## amorphous Si3N4 surface with 4.3 NH2 and 4.3 NH groups per nm², surface N atom (bonded to 2 H and Si, and to Si of the adsorbate; donating an H bond to N; 0.1 Å above the adsorbate-free surface's top heavy atom) beside intact adsorbed Si2Cl6, coverage 0.86 per nm²
r²SCAN on r²SCAN+rVV10 geometries results
remark: one small patch, and a learned potential made the glass; the surface is metastable, as it has a lower form
Bader charge of N (ground state): -1.77 e
Bader charge of N (with the core hole, counting its charge): -1.56 e